* freestanding (001)-oriented HfO2 thin film 6 cation layers thick, cut from the ferroelectric orthorhombic Pca2_1 phase, polar axis c, each side gains 3 H2O for every 26 Å² cell, face names follow the film's polarization when cut: HSE06 on r2SCAN+rVV10 geometries (remark: not checked against measurements) E_rel of the parent crystal (reference: bulk monoclinic P21/c) 72.4 meV per cation
* gas-phase reaction Ti(NMe2)(OH)3 → Ti(NMe2)(OH)2 + OH: PBE0-D3(BJ) Ti-O bond length to the leaving ligand in the reactant 1.816 Å, overall Wiberg-Mayer bond order between the leaving ligand and the rest of the complex 0.95, reciprocal of the compliance constant of the bond that breaks 335 N/m, q_Bader(leaving ligand) in the reactant -0.61 e, electronic bond dissociation energy without fragment relaxation 487 kJ/mol